{"compound": "[NbOF3(H2O)2](aq)", "system": "distorted octahedral, singlet", "method": "ωB97M-V/SMD//B3LYP-D4 with no outer waters", "partial charge on Nb from IAO population analysis [e]": 1.97, "average net charge per F ligand from IAO population analysis [e]": -0.54, "average IAO charge per water ligand [e]": 0.16, "O(oxo) IAO charge [e]": -0.66, "q_IAO(most positive H) [e]": 0.449}